MACE-MPA-0+D3(BJ) (machine-learned potential) run on InGaSSe (space group P3m1, no. 156), ε_biax = +3% in the (0001) plane finished: strain-induced change in total energy = 13.73 meV/atom, average in-plane stress (σxx + σyy)/2 (tensile > 0) = 2.699 GPa
RPBE run on CdF₂, nanosheet finished: valence band maximum below the vacuum level = 8.61 eV
r2SCAN run on B32 LiAl, at a pressure of 4 GPa finished: cell length a = 6.188 Å, ρ_calc = 1.902 g/cm³, average nearest-neighbor distance ⟨dNN⟩ = 2.680 Å, minimum distance from Al to its nearest neighbors = 2.680 Å, maximum first-shell bond length around aluminum = 2.680 Å, change in cell volume = -6.514 % [experimental value: LiAl (δ, cubic, Fd-3m) at ambient pressure: density = 1.725 g/cm³; LiAl (δ, cubic, Fd-3m) at ambient pressure: a = 6.37 Å]
LDA run on TiV₂NbO₈ (space group Pm, no. 6) finished: net magnetization = 0.21 μ_B/atom